Calculated properties

[HSE] La₄N₂O₃ [C2/m]: calculated widest gap near the Fermi level = 2.688 eV, calculated gap between filled and empty levels = 2.688 eV
[r2SCAN50] SnGa₂MgO₆ [R3], neutral V_Mg, 40-atom cell: calculated widest gap near the Fermi level = 3.073 eV, calculated gap between filled and empty levels = 1.999 eV, net spin moment of the cell = 2 μB, largest spin moment on one atom = 0.361 μB
[HSE] chalcopyrite silver aluminium sulfide, Sb_S, 1 in 16: calculated widest gap near the Fermi level = 1.050 eV, calculated gap between filled and empty levels = 0.860 eV, net spin moment of the cell = 1 μB, largest spin moment on one atom = 0.422 μB; vs experiment: undoped AgAlS2 (chalcopyrite, I-42d): band gap 3.13 eV
[r2SCAN+rVV10] Sr2ZnNBi [P21/m], Si substituting for Bi, 1 in 6: calculated widest gap near the Fermi level = 0.243 eV, calculated gap between filled and empty levels = 0.000 eV
[HISS] Cd₆S₂Se₃Te [P3m1]: calculated widest gap near the Fermi level = 1.001 eV, calculated gap between filled and empty levels = 1.001 eV
[r2SCAN+D3(BJ)] RhRb₃F₆ [P1̄]: calculated widest gap near the Fermi level = 2.832 eV, calculated gap between filled and empty levels = 2.832 eV
[HSE] AgYSSe [R3̄m], Br_S, 1 in 8: calculated widest gap near the Fermi level = 2.370 eV, calculated gap between filled and empty levels = 0.000 eV
[r²SCAN] AlIn₆P₇ [C2], Ga_In (site 3 of 3), 1 in 12: calculated widest gap near the Fermi level = 1.446 eV, calculated gap between filled and empty levels = 1.446 eV